compound & symmetry & system & functional & DOS near EF (about ±0.2 eV) [states/eV per atom] \\
\hline
Ta3Nb2 & C2/m & (001) surface, 5.1 Å film & r2SCAN+rVV10 & 0.957 \\